r2SCAN+rVV10 with HSE06 band edges gives P-3m1 Cs2PtC2(10-10) on Pnma SrCO3(100) an Ev(film) - Ev(substrate) of 5.24 eV and an Ec(film) - Ec(substrate) of 0.35 eV.
r2SCAN+rVV10 with HSE06 band edges gives orthorhombic BaNb2O6(010)/pyrochlore-type La2Zr2O7(110) an Ev(film) - Ev(substrate) of -0.23 eV and an Ec(film) - Ec(substrate) of -1.44 eV.
r2SCAN+rVV10 with HSE06 band edges predicts that Fm-3m Ar(100) on Fm-3m AgCl(100) has an Ev(film) - Ev(substrate) of -4.78 eV and an Ec(film) - Ec(substrate) of 3.27 eV.
r2SCAN+rVV10 with HSE06 band edges predicts that orthorhombic Ba2PdF6(100)/tetragonal Ba2SnO4(001) has an Ev(film) - Ev(substrate) of -0.28 eV and an Ec(film) - Ec(substrate) of -0.68 eV.
r2SCAN+rVV10 with HSE06 band edges predicts that hexagonal BaNiO3(11-20)/cubic CdTe(110) has an Ev(film) - Ev(substrate) of -1.35 eV and an Ec(film) - Ec(substrate) of 0.55 eV.
r2SCAN+rVV10 with dielectric-dependent hybrid r2SCAN band edges gives cubic ZnTe(110)/chalcopyrite CuAlTe2(110), fit 2 (remark: this method missed its lab check) an Ev(film) - Ev(substrate) of -0.25 eV and an Ec(film) - Ec(substrate) of -0.18 eV.
r2SCAN+rVV10 with HSE06 band edges predicts that C2/c Ta2O5(100) on Fd-3m MgAl2O4(111) has an Ev(film) - Ev(substrate) of -1.02 eV and an Ec(film) - Ec(substrate) of -3.61 eV.
r2SCAN+rVV10 with HSE06 band edges gives zircon GdVO4(110)/cubic BaSe(100) (remark: 4f levels left out) an Ev(film) - Ev(substrate) of -2.74 eV and an Ec(film) - Ec(substrate) of -0.95 eV.
r2SCAN+rVV10 with HSE06 band edges predicts that P-3m1 BaMg2P2(10-11) on C2/c SrSiO3(11-1) has an Ev(film) - Ev(substrate) of 3.97 eV and an Ec(film) - Ec(substrate) of -0.74 eV.
r2SCAN+rVV10 with HSE06 band edges predicts that P41212 TeO2(110) on P-3m1 La2O3(0001) has an Ev(film) - Ev(substrate) of 0.01 eV and an Ec(film) - Ec(substrate) of -1.14 eV.
r2SCAN+rVV10 with HSE06 band edges predicts that rhombohedral Th3N4(01-15)/orthorhombic FeP2(001) has an Ev(film) - Ev(substrate) of 0.22 eV and an Ec(film) - Ec(substrate) of 0.84 eV.
r2SCAN+rVV10 predicts that tetragonal AgAlSe2(103)/tetragonal CuInSe2(103), fit 2 (remark: not checked against measurements) has an Ev(film) - Ev(substrate) of -0.81 eV and an Ec(film) - Ec(substrate) of 0.95 eV.
r2SCAN+rVV10 with HSE06 band edges predicts that cubic RbI(100)/orthorhombic AlInN2(010) [wurtzite (10-10)] has an Ev(film) - Ev(substrate) of -1.15 eV and an Ec(film) - Ec(substrate) of 0.94 eV.
r2SCAN+rVV10 with HSE06 band edges gives R-3m Sr3P2O8(01-12) on Pnma CaTiO3(100) an Ev(film) - Ev(substrate) of 0.25 eV and an Ec(film) - Ec(substrate) of 3.85 eV.
r2SCAN+rVV10 with HSE06 band edges gives rhombohedral SnSb2Te4(0001)/tetragonal TeO2(110) an Ev(film) - Ev(substrate) of 1.11 eV and an Ec(film) - Ec(substrate) of -2.79 eV.
r2SCAN+rVV10 with HSE06 band edges gives rhombohedral AgScO2(0001)/orthorhombic LaRhO3(110) an Ev(film) - Ev(substrate) of -1.47 eV and an Ec(film) - Ec(substrate) of -0.09 eV.